First-principles data

With r2SCAN+rVV10, we obtain for a ferroelectric Pca2_1 Hf0.5Zr0.5O2(001) film sandwiched between Ta-terminated TaN(111) electrodes under short-circuit conditions (8 cation planes thick, ordered alloy, rock-salt TaN strained to fit the film, abrupt single-domain model, polarization counted from cubic fluorite, with 1/2 H added for each outermost cation at its top interface, polarized toward the top interface) (remark: not checked against measurements; an electrode reconstructed) a fraction of the bulk out-of-plane polarization retained at the center of the film of 97 %. With r2SCAN+rVV10, we obtain for a short-circuited Ru(0001)/HfO2(111)/Ru(0001) capacitor with a polar Pca2_1 film (6 cation planes thick, hcp Ru strained to fit the film, abrupt single-domain model, polarization counted from cubic fluorite, with 1/2 O removed and 1/2 N added for each outermost cation at its top interface, polarized toward the top interface) (remark: not checked against measurements) a fraction of the bulk out-of-plane polarization retained at the center of the film of 97 %. Calculations on a PbZr0.5Ti0.5O3(001) thin-film capacitor (polar tetragonal P4mm phase) with Ni-terminated NiAl(001) electrodes at zero bias (short circuit) (17 cation planes thick, ending in (Zr,Ti)O2, ordered alloy, CsCl-type NiAl strained to fit the film, abrupt single-domain model) with r2SCAN+rVV10 (remark: not checked against measurements; carriers spilled into the film in r2SCAN+rVV10, so barriers and fields reflect a pinned band edge, not the interface) yield a fraction of the bulk out-of-plane polarization retained at the center of the film of 87 %. With r2SCAN+rVV10, we obtain for a PbZr0.5Ti0.5O3(001) thin-film capacitor (polar tetragonal P4mm phase) with TiC(001) electrodes at zero bias (short circuit) (17 cation planes thick, ending in (Zr,Ti)O2, ordered alloy, rock-salt TiC strained to fit the film, abrupt single-domain model) (remark: not checked against measurements; the electrode is strained by up to 7.7%; carriers spilled into the film in r2SCAN+rVV10, so barriers and fields reflect a pinned band edge, not the interface) a fraction of the bulk out-of-plane polarization retained at the center of the film of 90 %.